We ran r²SCAN on LiCuAl (P3m1) and found that its bulk elastic modulus is 84 GPa.

When Cd3ZnTe4(010) (Pmn2_1, No. 31) is calculated with r2SCAN+rVV10, the surface energy γ is 0.34 J/m^2.

We ran r2SCAN+rVV10 on Sr2TeF2 (P-3m1, No. 164) and found that its net magnetization is 0.00 μB/atom.

We ran r2SCAN+rVV10 on Ag2MgP2S6 (C2/c) and found that its ρ is 3.60 g/cm^3, its ΔE vs. competing phases is -8 meV/atom and its cohesive energy is 3.63 eV per atom.

When the (10-17) surface of Pd2GaSn3 (R-3m) is calculated with r²SCAN, the surface energy γ is 0.64 J/m^2.

When Li2ZnS2 (P4_2/nmc, No. 137) is calculated with r²SCAN, the ρ is 2.78 g/cm^3, the ΔE vs. competing phases is 90 meV/atom and the cohesive energy is 3.31 eV per atom.

We ran HSE on BaLaFeHfO6 (Pc) and found that its net magnetization is 0.00 μB/atom.

When LaHfAsS2 (Pnma, No. 62) is calculated with r2SCAN+rVV10, the volume per atom is 22.2 Å³/atom.

We ran r²SCAN on BiZn2Sb3O12 (Cmm2, No. 35) (remark: no self-trapped carrier was found) and found that its stabilization energy due to electron self-trapping is 0.00 eV.

When V4Mo3Tc (I4/mmm) is calculated with r²SCAN, the bulk elastic modulus is 247 GPa.

We ran r²SCAN on TaWC2(10-12) (P6_3/mmc, No. 194) and found that its surface energy γ is 1.97 J/m^2.

We ran r2SCAN+rVV10 on RbThSnP3 (Cmcm, No. 63) and found that its net magnetization is 0.00 μB/atom.

We ran r²SCAN on Ti2WNi(311) (Fm-3m, No. 225) (no spin) and found that its surface energy γ is 2.64 J/m^2.

When In8Ga16AsN23 (Pm, No. 6) is calculated with HSE, the E_f is -0.29 eV per atom.

We ran r2SCAN+rVV10 on SiH2S(031) (Amm2, No. 38) and found that its surface energy γ is 0.14 J/m^2.

We ran r²SCAN on Si2ON2 (Cmc21) and found that its E_f is -1.83 eV per atom. In the lab, it shows a formation enthalpy of -887.5 kJ/mol, or -1.84 eV/atom (sinoite, 298.15 K).

We ran r²SCAN on RbBa2Sr2Ca2H5S4(112) (I4/mmm, No. 139) and found that its surface energy γ is 0.41 J/m^2.

We ran r²SCAN on HfGe(100) (Fm-3m, No. 225) and found that its r2SCAN-calculated hydrogen adsorption energy ΔE_H is 0.24 eV.

We ran r²SCAN on Sr4SiTeSe (I2_12_12_1, No. 24) and found that its net magnetization is 0.00 μB/atom.

When La6ReO12 (R-3, No. 148) is calculated with r²SCAN, the calculated smallest direct gap is 0.47 eV.

We ran r²SCAN on LiMg2Al2PTe4 (C222_1, No. 20) and found that its E_f is -0.83 eV per atom.

When BiSc5Te4(001) (Immm, No. 71) is calculated with r2SCAN+rVV10, the surface energy γ is 0.75 J/m^2.

We ran r2SCAN+rVV10 on AgInSi2As4 (I-4, No. 82) and found that its E_f is -0.12 eV per atom.

When NaTh2O2Te2Cl (I4/mmm, No. 139) is calculated with HSE, the calculated band-gap energy is 1.54 eV.